tetragonal Al2BiSb (space group #122)
functional: r2SCAN+rVV10
net magnetic moment μ: 0.00 Bohr magnetons per atom